First-principles data

transition-state theory on HSE06-D3(BJ)//r²SCAN+rVV10 predicts that the reaction O-H* + Fe(iPr-amd)2 → O-Fe(iPr-amd)* + HiPr-amd (first ligand exchange; iPr-amd = N,N'-diisopropylacetamidinato) on α-cristobalite SiO2(101) with 4.9 single Si-OH groups per nm² (1.63 nm² cell) (remark: r2SCAN+rVV10 missed its lab check on barriers; the products lie above the transition state) has a log10 of the rate constant of crossing the barrier in s⁻¹ (from the adsorbed state, 100 °C) of 10.5, a log10 of the rate constant of crossing the barrier in s⁻¹ (from the adsorbed state, 200 °C) of 10.9, a log10 of the rate constant of crossing the barrier in s⁻¹ (from the adsorbed state, 300 °C) of 11.2 and a log10 of the rate constant of crossing the barrier in s⁻¹ (from the adsorbed state, 400 °C) of 11.4. HISS gives a vacant gallium site paired with an aluminum-on-gallium substitution in GaN (net spin 3 μB at charge 0 and 2 μB at charge -1) (remark: the spin is unsure; from an extrapolated curve; such barriers missed their lab check, and real ones can be far lower) a classical capture barrier from the configuration-coordinate curves (electron capture at charge 0) of 0.82 eV and a classical capture barrier from the configuration-coordinate curves (hole capture at charge -1) of 0.54 eV. PBEsol on rescaled r²SCAN geometries predicts that a freestanding 1.06-nm-thick (100)-oriented thin film of TiN in Fm-3m (5 atomic layers, with 5.6 Cl atoms/nm² adsorbed in an ordered layer on the top face) has a density of states at the Fermi level (per atom of the conductor) of 0.460 states/(eV atom). HSE06 on r²SCAN geometries gives an H on metal at interstitial H (charge -1) in indium zinc oxide (amorphous, 1 In per 3 Zn) (remark: such values missed their lab check, which had only other elements; a learned potential made the glass; some sites may ionize in a larger cell; some sites aren't minima in HSE06; some sites include a lasting rearrangement of the glass; most sites probably have a lower form) a size of the quadrupole coupling C_Q of ²H (mean over the 15 sites where it's bonded to 2 Zn) of 0.057 MHz and a size of the quadrupole coupling C_Q of ²H (mean over the 3 sites where it's bonded to 3 Zn) of 0.061 MHz. HISS gives a vacant oxygen site paired with a magnesium-on-hafnium substitution in baddeleyite-type HfO2 (on the O site with 3 Hf neighbours at a mean 2.08 Å, net spin 1 μB at charge -1 and 0 μB at charge -2, in a metastable form at charge -2) (remark: such values missed their lab check) a vertical photoionization energy (electron release from charge -2) of 1.91 eV. r²SCAN-D4//ωB97X-D3(BJ) gives gaseous NbCl5(C2H4) (name: pentachloro(ethylene)niobium) (remark: not checked against measurements) a vertical ionization energy of 9.96 eV, an adiabatic ionization energy (the cation is rearranged) of 8.95 eV, a vertical electron affinity of 2.50 eV, an adiabatic electron affinity of 3.02 eV and an anion vertical detachment energy of 3.17 eV. HSE06 on r²SCAN geometries predicts that an H atom (of a hydroxyl; nearest O at 0.968 and 2.60 Å; its O has Zn at 2.05 Å (which has 5 O), In at 2.26 Å (6 O), In at 2.27 Å (6 O)) at interstitial H (charge +1; as a hydroxyl; nearest metals Zn at 2.5 Å, In at 2.7 Å, In at 2.8 Å, In at 2.8 Å and In at 3.4 Å) in amorphous indium gallium zinc oxide with an atomic ratio of In:Ga:Zn = 10:1:1 (remark: such values missed their lab check, which had only other elements; a learned potential made the glass) has a quadrupole coupling C_Q of ²H of 0.299 MHz and a field-gradient asymmetry η of 0.03. DFT (PBEsol) predicts that aluminum and niobium co-doped o-HfO2 (Pbcn), dopant contents 6.25% Al and 6.25% Nb of cation sites (clamped to the polar phase's (001) plane at -2% biaxial strain, in its own lowest orientation, one quasi-random Hf28Al2Nb2O64 cell) (remark: not checked against measurements) has an energy relative to the polar Pca21 film of -4.9 meV per formula unit. ωB97M-V/C-PCM//B3LYP-D4 with no outer waters and a literature proton hydration energy predicts that the reaction [Ta(C4H3O6)(OH)3]⁻ + H2O ⇌ [Ta(C4H3O6)(OH)4]²⁻ + H⁺ in aqueous solution (ligand, in any protonation state: L-tartrate) (remark: the same calculation in ωB97M-V/SMD missed its lab check) has a pKa at 25 °C of 9.7. ωB97X-D3(BJ) gives the initial complex formed between WCl5 and SiHCl in the gas phase en route to the insertion product W(SiHCl2)Cl4 (doublet) an entropy at 298 K and 1 bar relative to the separated reactants of -163.1 J/(mol K), a W-H distance (additional bond between the two reactants) of 1.82 Å, a W-H Mayer bond order (additional bond between the two reactants) of 0.50, a total Hirshfeld charge on the first reactant's atoms of 0.00 e and a net spin population on the first reactant's atoms of 1.01. DD-r²SCAN predicts that a zinc-on-yttrium substitution in C-type Y2O3 (on the Y site with 6 O neighbours at a mean 2.28 Å, net spin 2 μB at charge +1 and 1 μB at charge 0) (remark: the same atoms are lower as another defect) has a mass-weighted displacement ΔQ between the charge states (+1/0) of 2.91 amu^½ Å and a largest displacement of an atom between the charge states (+1/0) of 0.19 Å. r²SCAN+rVV10 gives the reaction N-H* + Ti(OEt)4 → N-Ti(OEt)3* + EtOH (first ligand exchange) on (0001) face of β-Si3N4 bearing 6.0 NH2 and 6.0 NH per 100 Å² (1.50 nm² cell) (remark: not checked against measurements) an adsorption energy before reaction (negative if bound) of -1.12 eV, a reaction energy (from the separated reactants to the separated products) of 0.08 eV, a reaction energy (from the separated reactants to the separated products, at the best site found) of -0.03 eV, a reaction energy (from the separated reactants to the adsorbed products, before desorption) of -0.60 eV and a desorption energy of the gaseous product of 0.68 eV. DFT (PBEsol) predicts that the band of the bend of OH bonded to two Al and Ru (mixed with the bend of OH bonded to two Al; the highest in wavenumber of 3 such; one mode per cell) at the reacting site after the step O-H* + RuCp2 → O-Ru(C5H5)* + CpH on hydroxylated α-Al2O3(0001), with 15.3 bridging OH per nm² (1.4 nm² cell) (remark: such values missed their lab check in r2SCAN+rVV10; the product may have lower forms) has a harmonic wavenumber of 1091 cm-1. B2GP-PLYP-D3(BJ)//ωB97X-D3(BJ) gives the gas-phase dissociation V(NtBu)H3 → VH3 + NtBu (remark: not checked against measurements; the double hybrid and the other functionals disagree) a bond dissociation energy at 0 K of 5.21 eV. PBE0-D3(BJ)/SMD//B3LYP-D4 gives Si-O hydrolysis at SiF2-O in ring SiF2O(SiH2O) (model cluster of strained SiO2), H3PO4-assisted, aqueous (3 further explicit waters, etchant at 1 mol/L, associative path) (remark: this method missed its lab check) a Gibbs energy of the reactant complex relative to the separated reactants (25 °C) of 26.0 kJ/mol, a Gibbs energy of the intermediate relative to the separated reactants (adduct, 25 °C) of -34.8 kJ/mol and a Gibbs energy of the product complex relative to the separated reactants (25 °C) of -110.7 kJ/mol. r²SCAN+rVV10 predicts that Pd adatom at a close-packed Mo(110) step (remark: this method missed its lab check on metal adatoms; the slab's magnetism may be an artefact) has an adsorption energy at the step's foot, from the free atom (negative if bound) of -5.168 eV. DFT (r2SCAN) predicts that SiC in F-43m (in compression along [100], other stresses relaxed) has a stiffness of the softest long-wavelength acoustic wave (at 28% compressive strain) of 38.9 GPa. ωB97M-V//ωB97X-D3(BJ) predicts that the gas-phase dissociation VH(vinyl)3⁺ (rearranged) → V(vinyl)3 + H⁺ (remark: not checked against measurements; unsure, as CCSD(T) disagrees) has a dissociation energy at 0 K of 11.20 eV. r²SCAN+rVV10 predicts that cation-anion co-doped HfO2 (Y on 6.25% of metal sites, H on 3.12% of anion sites) in the antipolar orthorhombic Pbca phase (stress-free, one quasi-random Hf30Y2O62H2 cell) has an effective coordination number of H of 3.0 and a mean bond length of H of 2.146 Å. optB88-vdW//rev-vdW-DF2 predicts that the reaction Hf(NH3)Cp2Cl* → Hf(HCl)(NH2)Cp2* on Hf/N-terminated HfN(100) (remark: the same calculation in rev-vdW-DF2 missed its lab check; only an estimate, as no saddle converged; a reactant or product has no intact minimum) has an activation barrier from the adsorbed reactant of 2.18 eV. DFT (r2SCAN) predicts that an Mo atom dissolved interstitially in amorphous MgSiO3 (charge +4, mean over cells' lowest sites) (remark: a learned potential made the glass) has a Bader charge of Mo of 2.31 e and a net spin moment of 2 μB. HISS + one-dimensional multiphonon theory with HSE06 coupling predicts that a sulfur-on-oxygen substitution in beta-Ga2O3 in C2/m (on the O site with 3 Ga neighbours at a mean 1.91 Å, net spin 0 μB at charge +2 and 1 μB at charge +1) (remark: a lower electronic state was found; one charge is never the lowest (negative U); one vibration describes it poorly; from an extrapolated curve; other routes probably dominate; such values missed their lab check badly, and real capture can be far faster) has a direct multiphonon capture cross-section at 300 K (electron capture at charge +2) of 2.1e-14 cm². LAK on r²SCAN geometries predicts that an In atom (neighbours O at 2.11, 2.17, 2.23, 2.26, 2.38 and 2.61 Å; H at 1.86 Å; nearest metal Ga at 3.00 Å; 1.86 Å from the defect) at an O vacancy with one H 2.6 Å away (charge -1; as H on metal; the missing O was bonded to 2 In and 1 Ga; the metals nearest to the vacant site are In at 1.4 Å, In at 1.9 Å, Ga at 2.2 Å, In at 3.4 Å and In at 3.4 Å) in amorphous In-Ga oxide (In:Ga = 2:1) (remark: such values missed their lab check, which had only other elements; a learned potential made the glass; metals trap two of the electrons, and in HSE06 such forms are almost never as stable as charge +1) has a quadrupole coupling C_Q of ¹¹⁵In of 238 MHz and a field-gradient asymmetry η of 0.76. r²SCAN+rVV10 gives the etch step *Zn + *OH + HF(g) + HF(g) → *Zn-F + HF(g) + H2O(g) (HF turning OH into H2O, with a second HF as the proton's relay) on hydroxylated wurtzite ZnO(10-10), with 3.0 terminal OH, 3.0 bridging OH and 3.0 H2O per nm² (1.34 nm² cell) a change in the cell's outward dipole (after the step, with any gaseous product gone, from the surface before the step) of -0.22 e Å. ωB97M-V/SMD//B3LYP-D4 with no outer waters gives the aqueous conversion of [Bi(C2HO4)(H2O)6]²⁺ (dodecahedral, singlet, ligand bound by 2 carboxyl O, protonated at carboxyl O) to [Bi(C2HO4)(H2O)5]²⁺ (pentagonal bipyramidal, singlet, ligand bound by 2 carboxyl O, protonated at carboxyl O) (balanced by liquid water; ligand, in any protonation state: oxalate) (remark: not checked against measurements) a standard Gibbs energy change at 25 °C of 5.9 kJ/mol. LAK on r²SCAN geometries predicts that an O vacancy (charge +1; the missing O was bonded to 3 Ga; nearest metals Ga at 1.8 Å, Ga at 2.1 Å, Ga at 3.0 Å, Zn at 3.1 Å and Ga at 3.5 Å) in amorphous indium gallium zinc oxide with an atomic ratio of In:Ga:Zn = 1:4:1 (remark: not checked against measurements; a learned potential made the glass; this form is never the stable one in HSE06) has a standard deviation of the whole ESR pattern from In, Ga and H hyperfine splittings of 105.2 mT, a standard deviation of the whole ESR pattern from In, Ga and H hyperfine splittings (without the nucleus that adds most) of 31.6 mT and a participation ratio of the spin (as a share of a cell of about 170 atoms) of 0.033. r²SCAN+rVV10 gives the reaction Zn-O + NH3 → Zn-NH2 + H-O of one molecule with one Zn-O bond in amorphous InGaZnO4 (lowest found in a search over such bonds) (remark: barely checked against measurements; a learned potential made the glass; probably about 0.2 eV too low, to judge by coupled cluster on molecules; the search is unsure in glasses with a metal; the molecule may have easier ways to react; the attacked bond doesn't fully break; includes a lasting rearrangement of the glass; a higher saddle may lie on the way) a transition-state energy (relative to the free gas and the empty glass) of -0.07 eV. PBEsol on HSE06 geometries gives a molybdenum-on-germanium substitution in rutile GeO2 (charge 0, spin 1, about D2h symmetry, nucleus: Mo with 6 O at 1.97 to 1.99 Å, part of the defect and with the most spin) a net spin on the atom (in its Voronoi cell) of 1.463 electrons. RPBE on rescaled rev-vdW-DF2 geometries predicts that inward N diffusion at Rh(100) (the most weakly bound atom of an adsorbed layer of 10.4 N atoms/nm² (6 per cell), with the others left on the surface, from its most stable site up to 2.15 Å deep to that 2.15 to 4.3 Å deep) (remark: not checked against measurements; a whole plane shifted sideways, so it may depend on the slab's size; metastable, as a structure with one of the layer's atoms under the surface lies lower) has an overall barrier (without zero-point energy) of 0.78 eV. DFT (r2SCAN) predicts that off-center F_Ni paired with off-center O_Ni in NiAl in Pm-3m (CsCl type structure, 108-site supercell, 4.70 Å apart, on lattice sites 2.86 Å apart, sharing no host neighbours, F beside 2 Al, O beside 4 Al and 1 Ni) has a change in the relaxation volume on pairing of 0.9 Å³, a largest displacement of a host atom of 0.31 Å, a Bader charge of F of -1.01 e, a shortest F-Al distance of 1.91 Å, a displacement of F off the lattice site of 0.79 Å and a Bader charge of O of -1.71 e. PW6B95-D3(BJ)//ωB97X-D3(BJ) predicts that the reactant complex of the gas-phase abstraction TiCpCl3 + SiCl3 → TiCpCl2 + SiCl4 (doublet) (remark: not checked against measurements) has an enthalpy at 298 K relative to the separated reactants of -24.0 kJ/mol. ωB97M-V/SMD//B3LYP-D4 predicts that aqueous-phase Si–Ge bond scission by HF + H3O⁺ in the SiGe model cluster SiH(OH)2-GeH3 (3 further explicit waters, etchant at 1 mol/L, its parts already together, associative path) (remark: this method missed its lab check) has an electronic energy of the product complex relative to the separated reactants of -161.7 kJ/mol.